[DFT (r2SCAN)] hafnium(IV) oxide (HfO2) in Pca21, substitutional bromine on the oxygen site, at the 4a Wyckoff position with 3 Hf + 1 O neighbours, average distance 2.21 Å: Bader charge of the Br atom (defect charge +1) = -0.58 e